MACE-MPA-0 (machine-learned potential) predicts that ilmenite MgSnO3 has a lowest optical phonon frequency at Γ (imaginary shown as negative) of 144.4 1/cm.
r2SCAN meta-GGA predicts that Heusler TiAlRu2 has a lowest optical phonon frequency at Γ (imaginary shown as negative) of 192.2 1/cm.
PET-OMat-S (machine-learned potential) gives ordered In0.5Ga0.5As0.5Sb0.5 (space group Pmm2, no. 25) a lowest optical phonon frequency at Γ (imaginary shown as negative) of 49.40 1/cm.
PET-MAD-S 1.6 (machine-learned potential) gives Al2NP (space group P3m1, no. 156) (-1% biaxial strain in the (0001) plane) a lowest optical phonon frequency at Γ (imaginary shown as negative) of 171.5 1/cm.
PET-OMAD-S (machine-learned potential) predicts that Pb2CGe (space group P-4m2) has a lowest optical phonon frequency at Γ (imaginary shown as negative) of 50.33 1/cm.
DFT (PBE) gives ordered Al0.75In0.25 (space group Pm-3m, no. 221) (+1.5% biaxial strain in the (111) plane, other dimensions held) a lowest optical phonon frequency at Γ (imaginary shown as negative) of 62.82 1/cm.
DFT (PBEsol) predicts that ordered Zr0.5Ti0.5N (space group P4/mmm, no. 123) (-1.6% biaxial strain in the (001) plane) has a lowest optical phonon frequency at Γ (imaginary shown as negative) of 232.1 1/cm.
PET-MAD-S 1.6 (machine-learned potential) predicts that AsGaS2Te (space group Imm2, no. 44) (remark: doubtful: it relaxed to a cell whose proportions differ from the given one's by over 8%) has a lowest optical phonon frequency at Γ (imaginary shown as negative) of -188.2 1/cm.
MACE-MPA-0 (machine-learned potential) gives CdSiCSe (space group P3m1) a lowest optical phonon frequency at Γ (imaginary shown as negative) of 61.08 1/cm.
Stillinger-Weber (force field) gives wurtzite CdTe (+1.5% uniaxial strain along [1-100]) a lowest optical phonon frequency at Γ (imaginary shown as negative) of 47.32 1/cm.
MACE-MPA-0 (machine-learned potential) gives NiAs-type NiTe a lowest optical phonon frequency at Γ (imaginary shown as negative) of 82.53 1/cm.
PET-OMat-S+D3(BJ) (machine-learned potential) gives 4H-ZnS (space group P6_3mc, no. 186) (-1.6% biaxial strain in the (0001) plane) a lowest optical phonon frequency at Γ (imaginary shown as negative) of 54.74 1/cm.
SevenNet-l3i5 (machine-learned potential) predicts that ordered ZnS0.5Se0.5 (space group P-4m2, no. 115) (-1% uniaxial strain along [100]) has a lowest optical phonon frequency at Γ (imaginary shown as negative) of 77.92 1/cm.
r2SCAN meta-GGA gives InB3As4 (space group P-43m) a lowest optical phonon frequency at Γ (imaginary shown as negative) of 85.24 1/cm.
revPBE+D3(BJ) gives wurtzite InSb a lowest optical phonon frequency at Γ (imaginary shown as negative) of 20.71 1/cm.
DFT (PBEsol) predicts that AlSb (space group Cmcm, no. 63) has a lowest optical phonon frequency at Γ (imaginary shown as negative) of 65.08 1/cm.
vdW-DF2 predicts that LiInO2 (space group P4/mmm, no. 123) (at 20 GPa) has a lowest optical phonon frequency at Γ (imaginary shown as negative) of -398.1 1/cm.
PBE+D3(BJ) gives HfZrS2Se2 (space group P-3m1) a lowest optical phonon frequency at Γ (imaginary shown as negative) of 28.74 1/cm.
PET-OMAD-S+D3(BJ) (machine-learned potential) predicts that CuPt-ordered InP0.5As0.5 (space group R3m, no. 160) has a lowest optical phonon frequency at Γ (imaginary shown as negative) of 43.81 1/cm.
DFT (PBEsol) gives wurtzite GaAs (space group P63mc) a lowest optical phonon frequency at Γ (imaginary shown as negative) of 52.95 1/cm.
SevenNet-l3i5 (machine-learned potential) gives La3InN (space group Pm-3m) (on the lattice of Lu3InN) a lowest optical phonon frequency at Γ (imaginary shown as negative) of -75.83 1/cm.
PET-OMat-S (machine-learned potential) predicts that Rb3SbSe4 (space group I-42m, no. 121) has a lowest optical phonon frequency at Γ (imaginary shown as negative) of 16.95 1/cm.
PET-OMat-S (machine-learned potential) predicts that BaAl2Te4 (space group I422, no. 97) has a lowest optical phonon frequency at Γ (imaginary shown as negative) of 26.98 1/cm.
DFT (PBE) gives ordered AlP0.5As0.5 (space group R3m, no. 160) a lowest optical phonon frequency at Γ (imaginary shown as negative) of 90.12 1/cm.
DFT (PBEsol) gives L10 NiFe a lowest optical phonon frequency at Γ (imaginary shown as negative) of 211.9 1/cm.
GFN1-xTB (tight binding) predicts that a two-dimensional (2D) nanosheet of NbSe2 (-0.5% biaxial strain in its plane) has a lowest optical phonon frequency at Γ (imaginary shown as negative) of 111.9 1/cm.
DFT (PBE) gives Cd4SnSiO8 (space group F-43m) a lowest optical phonon frequency at Γ (imaginary shown as negative) of 46.32 1/cm.
DFT (PBE) gives CuAu-ordered Ga0.5Al0.5N (space group P-4m2, no. 115) (+1% biaxial strain in the (001) plane) a lowest optical phonon frequency at Γ (imaginary shown as negative) of 252.6 1/cm.
DFT-LDA gives CsKTe (space group F-43m) a lowest optical phonon frequency at Γ (imaginary shown as negative) of 81.83 1/cm.
DFT (PBEsol) gives PbSnS2 (space group R-3m, no. 166) a lowest optical phonon frequency at Γ (imaginary shown as negative) of 47.44 1/cm.
PET-OMAD-S (machine-learned potential) predicts that MgAgCdSn (space group F-43m, no. 216) has a lowest optical phonon frequency at Γ (imaginary shown as negative) of 64.08 1/cm.
r2SCAN meta-GGA gives ordered Sc0.5In0.5N (space group Pmn2_1, no. 31) a lowest optical phonon frequency at Γ (imaginary shown as negative) of 100.1 1/cm, an orientationally averaged electronic relative permittivity ε_r,∞ of 6.352 and a zero-frequency electronic refractive index (directional average) of 2.520.